First-principles data

Compound, Symmetry, Theory, r2SCAN+U lattice heat capacity per unit volume at 298 K in the harmonic approximation [MJ/(m³·K)]
MoCrF6, "R-3, No. 148", "derived from harmonic phonons (r²SCAN+U, with PBEsol+U's Born charges)", 2.60
UNa2F6, "P-3, No. 147", "derived from harmonic phonons (r²SCAN+U, with PBEsol+U's Born charges)", 2.88
ULi3F6, "P21/m, No. 11", "derived from harmonic phonons (r²SCAN+U, with PBEsol+U's Born charges)", 3.19
cubic Mn7CdO12, -, r²SCAN+U, 3.25